| crystal | method | remark | result |
|---|---|---|---|
| non-crystalline As$_{45}$Te$_{35}$Si$_{20}$ | r²SCAN with HSE06's shift | a learned potential made the glass | refractive index n at λ = 1550 nm 3.570 |
| non-crystalline AlO$_{0.64}$N$_{0.57}$ | r²SCAN | a learned potential made the glass | total dielectric constant (electronic + ionic) 9.37 |
| a-Ni$_{41}$Co$_{21}$Nb$_{19}$Ta$_{19}$ | r²SCAN | a learned potential made the glass | volumetric mass density 10.98 g/cc; mean number of nearest neighbours 12.3; mean bond length 2.667 Å; ΔE$_{f}$ -0.0700 eV/atom |
| non-crystalline HfO$_{2}$-ZrO$_{2}$-Al$_{2}$O$_{3}$ (43.8 mol% ZrO$_{2}$ and 12.4 mol% Al$_{2}$O$_{3}$, balance HfO$_{2}$) | r²SCAN | a learned potential made the glass | total dielectric constant (electronic + ionic) 18.2 |
| amorphous Al75Nb15Hf10 oxide | r²SCAN with HSE06's shift | a learned potential made the glass | computed optical band gap E$_{g}$ from the Tauc plot 4.59 eV; refractive index n at λ = 633 nm 1.848 |
| non-crystalline B$_{2}$O$_{3}$-doped SiO$_{2}$ (19 mol% B$_{2}$O$_{3}$) | r²SCAN+rVV10 | a learned potential made the glass | volumetric mass density 2.133 g/cc; modulus of elasticity 51.3 GPa; mean cation coordination number 3.67; mean bond length 1.554 Å; ΔE$_{f}$ -2.84 eV/atom |
| amorphous Ge33As7Se60 | r²SCAN+D3 | a learned potential made the glass | formation energy E$_{f}$ -0.162 eV/atom |
| amorphous Si68B23Al9 oxide | r²SCAN | a learned potential made the glass | total dielectric constant (electronic + ionic) 3.97 |
| non-crystalline TiO$_{2}$-SiO$_{2}$-ZrO$_{2}$-GeO$_{2}$ (25 mol% SiO$_{2}$, 25 mol% ZrO$_{2}$ and 22 mol% GeO$_{2}$, balance TiO$_{2}$) | r²SCAN with HSE06's shift | a learned potential made the glass | computed optical band gap E$_{g}$ from the Tauc plot 4.47 eV; refractive index n at λ = 633 nm 1.910 |
| non-crystalline Zn$_{0.51}$In$_{0.49}$O$_{1.245}$ | r²SCAN with HSE06's shift | a learned potential made the glass | refractive index n at λ = 633 nm 2.170 |
| amorphous Ga50In50 oxide | r²SCAN with HSE06's shift | a learned potential made the glass | refractive index n at λ = 633 nm 2.009 |
| non-crystalline B$_{2}$O$_{3}$/Li$_{2}$O-doped SiO$_{2}$ (16.7 mol% B$_{2}$O$_{3}$ and 6.8 mol% Li$_{2}$O) | r²SCAN with HSE06's shift | a learned potential made the glass | computed optical band gap E$_{g}$ from the Tauc plot 7.83 eV; refractive index n at λ = 633 nm 1.492 |
| non-crystalline HfO$_{2}$-Al$_{2}$O$_{3}$-Ta$_{2}$O$_{5}$ (26.3 mol% Al$_{2}$O$_{3}$ and 5.3 mol% Ta$_{2}$O$_{5}$, balance HfO$_{2}$) | r²SCAN with HSE06's shift | a learned potential made the glass | computed optical band gap E$_{g}$ from the Tauc plot 5.27 eV; refractive index n at λ = 633 nm 1.969 |
| non-crystalline Se$_{76.5}$Te$_{8.5}$Si$_{8}$As$_{7}$ | HSE | a learned potential made the glass | computed band gap excluding tail states 2.17 eV |
| non-crystalline ZnO-doped HfO$_{2}$ (16 mol% ZnO) | r²SCAN with HSE06's shift | a learned potential made the glass | computed optical band gap E$_{g}$ from the Tauc plot 5.36 eV; refractive index n at λ = 633 nm 2.092 |
| amorphous Ta77La12Al11 oxide | r²SCAN | a learned potential made the glass | total dielectric constant (electronic + ionic) 17.3 |